Calculated properties

Within DFT-r2SCAN, the (0001) surface of IrGe4 (space group P3121) (ending in half a plane of Ge over Ge) is found to have a vacuum work function of 4.64 eV. A (0001) slab of titanium tin phosphide (Ti₆Sn₂P) (space group P6̄2m) (Ti₃P termination above Ti₃Sn₂) was studied in DFT-r2SCAN, where its vacuum work function equals 2.71 eV. Within DFT-r2SCAN, the (0001) surface of Hf3Cu4Si2 (space group P-62m) (ending in Hf3Cu over Cu3Si2) is found to have a vacuum work function of 4.50 eV. intermetallic Y₃Co(100) surface (space group Pnma) (2 Y termination above Co) was studied in DFT-r2SCAN, where its vacuum work function equals 2.91 eV.